Calculated properties

Q: What does rev-vdW-DF2 give for cyclo-CH₂CH₂CH₂CHCH_ads at the Mo(321) surface?
A: The d(C_ads–Mo_surf), shortest is 2.18 Å and the max. C-C bond length (adsorbate) is 1.54 Å.